Task: estimate the ωB97X-D3(BJ) result for gaseous Ga(GeH3)Cl2⁻ (doublet, anion of: dichloro(germyl)gallium).
Answer: Ga–Ge distance 2.469 Å, centre-to-ligand Ga–Cl distance 2.268 Å, angle Cl-Ga-Cl 106 ° and angle between the Ga–Cl and Ga–Ge bonds 107 °